Ga2Ag7Au2(110) surface (C2/m, no. 12), 13.9 Å thick film; HSE06; density of states within about 0.2 eV of the Fermi level: 0.285 states/eV per atom
Co2Pt2Cu (Imm2), (110) surface, 6.4 Å film; PBEsol; density of states within about 0.2 eV of the Fermi level: 1.053 states/eV per atom; spin polarisation near the Fermi level: -61.98 %; largest spin moment on one atom: 1.924 μB
AlGa2La4(10-11) surface (R-3m, no. 166), 4.4 Å thick film; r2SCAN+D3(BJ); density of states within about 0.2 eV of the Fermi level: 1.143 states/eV per atom
Nb2WS5Se (Cm), sheet, 1 layer; vdW-DF; density of states within about 0.2 eV of the Fermi level: 0.696 states/eV per atom
RhRu5(11-20) surface (P-6m2, no. 187), 8.1 Å thick film; PBEsol; density of states within about 0.2 eV of the Fermi level: 1.469 states/eV per atom
MnFe2 (Fmmm), (001) surface, 6.0 Å film; r2SCAN; density of states within about 0.2 eV of the Fermi level: 1.019 states/eV per atom; spin polarisation near the Fermi level: 10.08 %; largest spin moment on one atom: 2.612 μB
PdAu2Zn2 (R-3m), (0001) surface, 9.5 Å film; MS0 (remark: doubtful); density of states within about 0.2 eV of the Fermi level: 0.228 states/eV per atom
ordered Mg0.5Zn0.5Zr2 (P4/mmm, no. 123); LDA; density of states within about 0.2 eV of the Fermi level: 1.020 states/eV per atom
Sn2IrRhBa (I-4m2, no. 119); r2SCAN+SOC; density of states within about 0.2 eV of the Fermi level: 0.363 states/eV per atom
CoRu3Sc4 (I4/mmm, no. 139); PBEsol; density of states within about 0.2 eV of the Fermi level: 0.838 states/eV per atom; shear modulus (Hill average): 61.84 GPa; Young's modulus (Hill average): 163.1 GPa; elastic constant C11: 229.1 GPa; elastic constant C12: 123.9 GPa; elastic constant C13: 96.29 GPa
Ir5V(010) surface (Cmmm, no. 65), 11.4 Å thick film; vdW-DF2; density of states within about 0.2 eV of the Fermi level: 0.925 states/eV per atom
Zr3O, film, in (11-20) orientation,, around 11 Å in thickness; r2SCAN; density of states within about 0.2 eV of the Fermi level: 0.750 states/eV per atom
Co4Ir(101) surface (I4/mmm, no. 139), 7.6 Å thick film; PBEsol; density of states within about 0.2 eV of the Fermi level: 1.349 states/eV per atom; spin polarisation near the Fermi level: -45.91 %; largest spin moment on one atom: 1.885 μB
Ni2PdSc3(110) surface (P4/mmm, no. 123), 9.0 Å thick film; WC; density of states within about 0.2 eV of the Fermi level: 0.663 states/eV per atom
CuPt4 (I4/m, no. 87); r2SCAN+SOC; density of states within about 0.2 eV of the Fermi level: 1.070 states/eV per atom
tin arsenide, film, in (10-10) orientation,, around 10 Å in thickness; HSE06 (remark: doubtful); density of states within about 0.2 eV of the Fermi level: 0.344 states/eV per atom
Ir2TiScLa(100) surface (I-4m2, no. 119), 8.5 Å thick film; r2SCAN; density of states within about 0.2 eV of the Fermi level: 0.926 states/eV per atom
Pd3Pt2Fe4 (C2/m, no. 12); HSE12s; density of states within about 0.2 eV of the Fermi level: 0.324 states/eV per atom; spin polarisation near the Fermi level: -36.07 %; largest spin moment on one atom: 3.616 μB
CoCu2Al4 (Cm), (010) surface, 4.1 Å film; LDA; density of states within about 0.2 eV of the Fermi level: 0.577 states/eV per atom; largest spin moment on one atom: 1.308 μB
V2WO6(001) surface (P42/mnm, no. 136), 4.3 Å thick film; PBEsol; density of states within about 0.2 eV of the Fermi level: 0.392 states/eV per atom; spin polarisation near the Fermi level: 48.86 %; largest spin moment on one atom: 1.315 μB
InMg2N(11-20) surface (R-3m, no. 166), 8.0 Å thick film; optB88-vdW (remark: doubtful); density of states within about 0.2 eV of the Fermi level: 0.197 states/eV per atom
Ga4V2Ca (I4/mmm, no. 139); r2SCAN; density of states within about 0.2 eV of the Fermi level: 0.584 states/eV per atom
GaZnMg(11-20) surface (P-6m2, no. 187), 8.7 Å thick film; HSE06 (remark: doubtful); density of states within about 0.2 eV of the Fermi level: 0.390 states/eV per atom
Co5Pt2 (C2/m), (001) surface, 11.4 Å film; PBEsol; density of states within about 0.2 eV of the Fermi level: 1.106 states/eV per atom; spin polarisation near the Fermi level: -72.00 %; largest spin moment on one atom: 2.023 μB